Simulation summary

MgZnMo2O8 in P2, V substituting for Mo (site 1 of 2), 1 in 4 by DFT (PBEsol) -> total magnetization of the cell 0.998 μB, largest atomic spin magnetic moment 0.159 μB
kagome-staircase Ni3V2O8, Pt-for-vanadium substitution, 1 in 4 by r²SCAN+rVV10 -> total magnetization of the cell 11 μB, largest atomic spin magnetic moment 1.597 μB
tetragonal Zr3GeO8 in I-42m, tetragonal, P-for-Ge substitution, 1 in 4 by r2SCAN meta-GGA -> total magnetization of the cell 1 μB, largest atomic spin magnetic moment 0.222 μB
L12 Pd3Sn in Pm-3m, cubic, Mn-for-Pd substitution, 1 in 24 by HSE06 hybrid DFT (remark: doubtful) -> total magnetization of the cell 5.011 μB
NaCl-type SnSe, Nb-for-Sn substitution, 12.5% Nb by optB88-vdW (remark: doubtful: the moment doesn't fit the electron count, so bands are partly filled on this k-mesh) -> total magnetization of the cell 2.857 μB, largest atomic spin magnetic moment 2.049 μB
monoclinic Cu7IrAl8O16 in C2/m, monoclinic, close pair by Hartree-Fock -> total magnetization of the cell 2 μB
β-Sr2SiO4, Rh-for-Sr substitution (17-fold site), 1 in 8 by BLYP -> total magnetization of the cell 3 μB, largest atomic spin magnetic moment 2.226 μB
rhombohedral Ba2NCl in R-3m, rhombohedral, Te-for-Cl substitution, 1 in 7 by DFT (PBEsol) -> total magnetization of the cell 1 μB, largest atomic spin magnetic moment 0.138 μB
rhombohedral Mg2MoInO6 in R3, rhombohedral, Li-for-Mg substitution (site 1 of 2), 1 in 8 by r²SCAN+D3(BJ)-ATM -> total magnetization of the cell 3 μB, largest atomic spin magnetic moment 0.519 μB
rhombohedral ordered Sc0.5In0.25Al0.25N in R3m, rhombohedral, C-for-N substitution (next to 3 Al and 3 In), 1 in 16 by r2SCAN meta-GGA (remark: doubtful: the moment doesn't fit the electron count, so bands are partly filled on this k-mesh) -> total magnetization of the cell 0.781 μB, largest atomic spin magnetic moment 0.304 μB
rhombohedral CsNbCl6 in R-3m, rhombohedral, Ti-for-Nb substitution, 1 in 4 by DFT (PBEsol) -> total magnetization of the cell 1 μB, largest atomic spin magnetic moment 0.112 μB
monoclinic CaMgAsO4F in C2/c, monoclinic, Sn-for-As substitution, 1 in 4 by DFT-LDA -> total magnetization of the cell 1 μB, largest atomic spin magnetic moment 0.502 μB